Simulation summary

crystal; space group; method; E_form [eV per atom]
ZnTiHf; P4/nmm; MS-PBEl; 0.00
PdNiHfMg; Cmm2; r²SCAN+rVV10; -0.48